Calculated properties

* neutral complex [AsO(OH)3] in water, T-4 geometry, singlet spin state: B3LYP-D4/C-PCM with 12 explicit outer waters mean As=O distance 1.650 Å, mean As–O(hydroxo) distance 1.732 Å, average number of hydrogen bonds donated to outer-sphere water molecules 3, mean count of accepted hydrogen bonds from outer-sphere water 3.5